Simulation summary

We ran r²SCAN on Na2AuIn in F-43m and found that its plasma energy (minimum over polarisation directions) is 6.03 eV, its flat-surface absorptance averaged over the solar spectrum is 31 %, its localized surface plasmon resonance quality factor −ε1/ε2 at 633 nm is 1.94, its reflectance R at λ = 633 nm is 77 %, its luminous transmittance in daylight (10 nm film) is 61 % and its polarization-dependent reflectance difference (633 nm) is 0 points.